First-principles data

formula  space group  system  method  remark  result  observed
ScTi2N3  Immm, no. 71  -  r2SCAN  -  average Sc vibrational frequency ωav 312 cm⁻¹; average Ti vibrational frequency ωav 250 cm⁻¹; average N vibrational frequency ωav 518 cm⁻¹  -
r-BN  R3m  at 300 K  r2SCAN+rVV10  -  lattice contribution to the thermal conductivity parallel to a 320 W/(m·K); phonon thermal conductivity along b 320 W/(m·K); lattice thermal conductivity along the c axis 9.3 W/(m·K)  BN (hexagonal (α-BN), P63/mmc): thermal conductivity 2.9 W/(m K) (along c); BN (hexagonal, P63/mmc): thermal conductivity 400 W/(m K) (in the basal plane)
HoCu4Ag  F-43m, no. 216  -  r2SCAN  -  energy of the highest-frequency phonon mode 35 meV  -
B19 WIr  -  300 K  r2SCAN  -  median speed of heat-carrying phonons along the highest-κ direction 1.5 km/s; median phonon scattering time for heat-carrying modes in the direction of best heat conduction 38 ps  -
TaW7  P4/mmm  -  r2SCAN  -  ħω_p 6.3 eV; rms electron speed at EF 0.89 ×10⁶ m/s; logarithmic average phonon frequency ω_log 19 meV; coupling-weighted RMS phonon energy 20 meV; electron-phonon coupling constant λ times mean square phonon energy 74 meV²; phonon energy at 50% of the integrated e-ph coupling strength λ 20 meV  -
wurtsalt ZnZrN2  P3m1, no. 156  -  r2SCAN  -  powder SHG coefficient 10.9 pm/V; max. d_SHG (all polarizations parallel) 15.0 pm/V; Miller coefficient 0.033 pm/V  -
PbBrCl  Pnma, no. 62  holes  r2SCAN+SOC  -  900 K Seebeck coefficient when doped to 1e+18 carriers per cubic centimeter 798 μV K⁻¹; 900 K Seebeck coefficient when doped to 1e+19 carriers per cubic centimeter 600 μV K⁻¹; 900 K Seebeck coefficient when doped to 1e+20 carriers per cubic centimeter 402 μV K⁻¹; 900 K Seebeck coefficient when doped to 1e+21 carriers per cubic centimeter 206 μV K⁻¹  -
MnPtS4  C2/m, no. 12  300 K  r2SCAN+rVV10  -  lattice contribution to the thermal conductivity 38 W/(m·K); lattice thermal conductivity κ_pure of isotopically pure material 39 W/(m·K); κ_lat (grain size 100 nm) 17 W/(m·K); lattice thermal diffusivity αL 20 mm²/s; CV 1.94 MJ/(m³ K); heat-capacity-weighted anharmonic linewidth-to-frequency ratio in percent 0.32  -
ScInS2  R-3m, no. 166  -  r2SCAN+SOC  The undoped crystal's own electrons and holes change the coefficient by 10 μV/K or more up to 10¹⁸ per cm³ at 600 K and up to 10¹⁹ at 900 K, and the second set's often at heavier doping and lower temperature too. Those values hang on the gap, and on giving electrons and holes the same relaxation time. r2SCAN usually makes a gap too narrow. HSE06 gives these bands a gap of 0.82 eV  electrical conductivity per relaxation time σ/τ of the undoped material at 300 K 2e-05 ×10¹⁸ per Ω m s; electrical conductivity per relaxation time σ/τ of the undoped material at 600 K 0.020 ×10¹⁸ per Ω m s; electrical conductivity per relaxation time σ/τ of the undoped material at 900 K 0.26 ×10¹⁸ per Ω m s  -
Y2CoCrO6  P21/c, no. 14  -  r2SCAN+U and HSE06  -  electronic part of the relative permittivity (εel) 5.05; ε_ionic 9.98; n 2.25; n_max − n_min 0.038; sub-gap reflectivity R 0.147; optical polarizability 14.6 Å³ per formula unit  -
MoTeO6  R-3, no. 148  300 K  r2SCAN  -  a-axis lattice thermal conductivity of a single 100 nm grain 12 W/(m·K); lattice thermal conductivity along the b axis within a single 100 nm grain 12 W/(m·K); c-axis κph within one 100 nm crystallite 16 W/(m·K)  -
BiInSeS2  P21/m, no. 11  -  r2SCAN+SOC  The undoped crystal's own electrons and holes change the coefficient by 10 μV/K or more up to 10¹⁸ per cm³ at 900 K, and the second set's often at heavier doping and lower temperature too. Those values hang on the gap, and on giving electrons and holes the same relaxation time. r2SCAN usually makes a gap too narrow. HSE06 gives these bands a gap of 1.35 eV  ni at 600 K 4.9e+15 cm^-3; ni at 900 K 3.2e+17 cm^-3  -
Ba2Ca2SbAsO  I4mm  -  r2SCAN and r2SCAN+rVV10  signs depend on the cell's orientation  ionic Pockels tensor component r13^ion 3.28 pm/V; ionic Pockels tensor component r33^ion -0.67 pm/V; ionic Pockels tensor component r51^ion -0.26 pm/V  -
BaSrAuAs  F-43m, no. 216  -  r2SCAN+rVV10  -  square root of the per-axis mean-square displacement (MSD) of Ba at 298 K 0.110 angstrom; square root of the per-axis mean-square displacement (MSD) of Sr at 298 K 0.117 angstrom; square root of the per-axis mean-square displacement (MSD) of Au at 298 K 0.144 angstrom; square root of the per-axis mean-square displacement (MSD) of As at 298 K 0.108 angstrom  -
HgBeTe2  Cm, no. 8  300 K  r2SCAN+rVV10  -  lattice contribution to the thermal conductivity parallel to a 1.2 W/(m·K); phonon thermal conductivity along b 2.1 W/(m·K); lattice thermal conductivity along the c axis 1.5 W/(m·K)  -
ZrS2  R-3m, no. 166  300 K  r2SCAN+rVV10  -  phonon frequency below which 50% of the heat is carried 50 cm⁻¹; phonon frequency below which 90% of the heat is carried 150 cm⁻¹  -